First-principles data

With DFT-PBEsol, we obtain for Ga₄AuAg₂ (C2/m) a density of 9.268 g/cm³, a mean distance to the nearest neighbour of 2.634 Å, a lattice constant a of 8.060 Å, a lattice constant b of 3.232 Å, a lattice constant c of 9.872 Å and a β of the conventional cell of 105.5 °.
Calculations on CdGe₄Se₅ (I4/mmm) with hybrid DFT (HSE06) (remark: doubtful: the k-points may have missed a band edge, or a crossing of bands) yield a calculated band gap of 0.35 eV.